Calculated properties

formula	symmetry	functional	remark	Cs$_2$NiCl$_5$–Rb$_2$NiCl$_5$ mixing energy (I4mm endmembers as reference) [meV atom⁻¹]
CsRbNiCl$_5$	Imm2	hybrid DFT (HSE06)	doubtful: it includes the strain energy of another functional's geometry	2.955